First-principles data

| formula | space group | system | theory | result |
|---|---|---|---|---|
| LaHfTaO6 | Pmn21 | no spin | HSE06 | calculated minimum direct energy gap 4.98 eV; mass density 8.20 g/cm^3 |
| ordered Cs₀.₅Rb₀.₅SiTe₂ | Fmm2 | - | HSE06 | calculated minimum direct energy gap 2.52 eV; calculated band gap including spin-orbit coupling 2.37 eV |
| inverse perovskite Sr₃GeO | Pnma | - | HSE06 | calculated minimum direct energy gap 0.74 eV; calculated band gap including spin-orbit coupling 0.70 eV |
| germanium disulphide | Pm | - | HSE06 | calculated minimum direct energy gap 0.73 eV |
| W₄Mo₃As₁₄Te₁₄ | P3 | - | HSE06 | calculated minimum direct energy gap 1.30 eV; calculated band gap including spin-orbit coupling 0.92 eV |
| KPb₂BiSe₂S₂ | R3̄m | - | r2SCAN | calculated minimum direct energy gap 1.23 eV |
| TiTa2O7 | P-1 | - | HSE06 | calculated minimum direct energy gap 4.02 eV; mass density 6.54 g/cm^3 |
| Sn₃S₄ | P2₁/c | - | HSE06+D3 | calculated minimum direct energy gap 1.45 eV; calculated band gap including spin-orbit coupling 1.28 eV; mass density 5.00 g/cm^3; energy relative to competing phases 128 meV/atom |